Computed values

Formula, Space group, Case, Functional, Remark, Result
LiMnN, P4/mmm, -, r²SCAN, -, K_0 78 GPa
Mg₂₃ZnSb₄As₄N₈, P4/mmm, -, "HSE06 with spin-orbit coupling where it matters, at 300 K", -, density of states effective mass of holes calculated with the HSE06 hybrid functional 0.52 mₑ
RbKNaTlF₆, P2₁/c, -, r²SCAN, -, total magnetic moment per atom 0.00 μ_B/atom
Bi2Ti2O7, Fd-3m, -, r²SCAN, -, formation energy -2.38 eV per atom
Ti₇WRu₆(32̄1̄2) surface, R3̄, -, r²SCAN, -, work function Φ 4.51 eV
AgMoO₃, F4̄3m, -, r²SCAN, -, maximum magnetic moment on an individual atom 0.30 μ_B; J_s 0.08 T; absolute spin polarisation at the Fermi level 100 %; energy of the lowest non-ferromagnetic order relative to the ferromagnetic state 25.5 meV per magnetic atom
Ga₂Nb₃O₈, Cm, -, r²SCAN, -, theoretical VBM–CBM gap 0.22 eV
NaAcTe₂, R3̄m, -, r2SCAN+rVV10, -, decomposition energy (negative if stable) -14 meV per atom
Zr₅In₄, P4/mmm, -, "r2SCAN, with faces that a learned potential relaxed and DFT didn't", -, "E_f (5 nm NP, from slabs relaxed by MLIP, not DFT) -0.098 eV per atom"
Dy₂Ru₂BeSi₃, Amm2, -, r²SCAN, -, K_0 127 GPa
GeSi₁₁As, Cm, -, HSE06, -, theoretical direct band gap 0.82 eV; theoretical band gap including spin-orbit coupling 0.71 eV; density ρ 2.82 g/cm³; decomposition energy (negative if stable) 34 meV per atom
CdSe₃I₂, P1̄, -, r2SCANh, -, total magnetic moment per atom 0.00 μ_B/atom
Mn₂Fe₇Si₃(11̄0) surface, P1̄, -, r²SCAN, -, work function Φ 4.15 eV
LiBiCuSbS4, Pmn21, -, r2SCAN+D4, -, K_0 47 GPa
N2O3, P-421m, -, evGW0 from r2SCAN, -, smallest direct gap from eigenvalue self-consistent GW0 7.64 eV
TlBi₄In₇S₁₈, Pm, -, r²SCAN, -, density ρ 5.46 g/cm³; decomposition energy (negative if stable) 28 meV per atom; E_coh per atom 3.30 eV per atom
La3Al, Pm-3m, compare: structure, RPBE, -, volume V from the Hammer–Hansen–Nørskov functional (RPBE) 32.10 Å³/atom; RPBE formation energy -0.172 eV per atom
Na₂Ca₄(O₂)₅, P2₁/c, -, r²SCAN, -, total magnetic moment per atom 0.00 μ_B/atom
Gd2Zr2O7, Pmm2, -, r²SCAN, -, density ρ 6.88 g/cm³; E_coh per atom 7.33 eV per atom
GeTa₁₃Mo₇Se₃₉, Pm, -, r²SCAN, -, density ρ 7.51 g/cm³; decomposition energy (negative if stable) 27 meV per atom; E_coh per atom 4.92 eV per atom
Bi₂O₂(SO₄), C2/c, -, HSE06, -, theoretical VBM–CBM gap 4.03 eV
Li₄Zn₂GaNbS₈(110) surface, P4̄2m, -, r²SCAN, -, specific surface energy 0.34 J m-2
Mg₁₁Hg₄SnTe₁₆, I4̄2m, start: r²SCAN, GW (G0W0@r2SCAN), -, theoretical VBM–CBM gap 1.27 eV
HgIn4Te2Se, P2/m, (20-1) surface, r2SCAN+rVV10, perhaps lowered by a distortion, specific surface energy 0.46 J m-2
AgPdTe₄, P3̄m1, -, rev-vdW-DF2, -, formation energy -0.15 eV per atom
Ni₃CuC, Pm3̄m, -, r²SCAN, -, mean atomic volume 10.2 Å³/atom
Nb₂GaSi₃(130) surface, C2, slab: large, the study of adsorption in BEEF-vdW (on RPBE's structures), -, BEEF-vdW error estimate for E_ads(H) 0.07 eV
CsKAl₆O₄N₄, C222, -, r²SCAN, -, density ρ 3.81 g/cm³; decomposition energy (negative if stable) 154 meV per atom; E_coh per atom 5.41 eV per atom
PaCuSi, P6₃/mmc, -, HSE06, -, theoretical VBM–CBM gap 0.00 eV
NiPt₆Al(112) surface, P4/mmm, -, r²SCAN, -, specific surface energy 1.71 J m-2
AlV₃Mo₆S₁₈, P6₃/mmc, -, HSE06, -, theoretical direct band gap 0.89 eV
(NO₂)₈Au(PF₆)₇F₆, Cmmm, -, HSE06+D3, -, total magnetic moment per atom 0.00 μ_B/atom